DFT results

Formula, Symmetry, System, Functional, Remark, Result
alpha-quartz silicon dioxide, P3_221, "B substituting for Si neighboring Ga substituting for Si, charge -1, C1 symmetry, local vibrational mode: the only one, in a phonon gap", RPBE at r2SCAN's lattice, "its lab check passed, but had no case like this; may lie within the host's longitudinal optical band", ν_harm 871 1/cm
β-Si3N4(0001) functionalized with OH at 6.0/nm² and NH at 6.0/nm², -, "band of the O-H stretch of hydrogen-bonded OH bonded to Si (9 modes per cell), 1.5 nm² supercell", DFT (PBEsol), such values missed their lab check in r2SCAN+rVV10, intensity-weighted average harmonic wavenumber 3274 1/cm
hydrogen-terminated silicon (100)-(2×1) with one hydrogen atom at each end of every dimer, -, "gain peak (mostly the rock of CH3 bonded to N; the lower in wavenumber of 2 such) in the infrared difference spectrum (after less before, reacting groups only, field normal to the surface, 20 cm-1 line width) of the step Si-H* + Hf(NEtMe)4 → Si-NEtMe* + HfH(NEtMe)3, 1.2 nm² supercell", r2SCAN+rVV10, the product may have lower forms, ν̃_harm 1139 1/cm
4H-silicon carbide, -, "As substituting for Si neighboring interstitial H, 4H polytype, charge 0, Cs symmetry, local vibrational mode: the 2nd highest of 3", RPBE at r2SCAN's lattice, -, ν_harm 1432 1/cm
otherwise H-saturated 2×1 Si0.5Ge0.5(001) surface, -, "band of the antisymmetric Si-H stretch of SiH3 bonded to Si (4 modes per cell) at the reacting site after the step Si2H6(g) → SiH3* + SiH3* (at the two atoms of one dimer (bare Si and bare Si)), 2.5 nm² supercell", r2SCAN+rVV10, the product may have lower forms, "intensity-weighted average harmonic wavenumber 2208 1/cm; band position with Morse anharmonic correction 2131 1/cm; harmonic freq. (deuterated, H → D) 1596 1/cm"
"otherwise H-covered Ge(001)-2×1, with its top layer of Si", -, "band of the Si-H stretch of SiH bonded to two Ge (one mode per cell) at the reacting site after the step Cl* + H* → HCl(g) (with both atoms from the first of two neighbouring top atoms that aren't dimerised (SiH-Cl and SiH-H); each site atom also has an outer H), 2.6 nm² cell", rev-vdW-DF2, the product may have lower forms, ν̃_harm 2078 1/cm
a-HfO2 surface at a coverage of 6.7 F atoms per nm², -, "band of the Hf-F stretch of F bonded to two Hf (mixed with the skeletal bend at Hf bonded to four F and three O; 2 modes per cell), 1.2 nm² supercell", r2SCAN+rVV10, "such values missed their lab check in r2SCAN+rVV10; one small patch, and a learned potential made the glass; less sure, as it couples to atoms that were held", intensity-weighted average harmonic wavenumber 463 1/cm
clean Al(111) surface, -, "band of the Al-Cl stretch of Cl bonded to Al and Mo (mixed with the motion of the slab's own bonds; 3 modes per cell) at the reacting site after the step MoOCl4 → MoOCl3* + Cl*, 1.1 nm² supercell", r2SCAN+rVV10, such values missed their lab check in r2SCAN+rVV10; the product may have lower forms, intensity-weighted average harmonic wavenumber 323 1/cm
AlN(0001) slab with its topmost Al atoms present as 75% Al–NH2 and 25% Al–NH3, -, "band of the rock of NH2 bonded to Al (the 3rd highest in wavenumber of 3 such; 2 modes per cell), 1.0 nm² supercell", r2SCAN+rVV10, the slab has an unscreened polarization field, intensity-weighted average harmonic wavenumber 719 1/cm
α-aluminium oxide, -, "C substituting for Al neighboring C substituting for O, charge +3, C1 symmetry, local vibrational mode: the 3rd highest of 4, shared by the defect's C and C", PBEsol at r2SCAN's lattice, "its lab check passed, but had no case like this; the structure may be metastable in r2SCAN", ν_harm 987 1/cm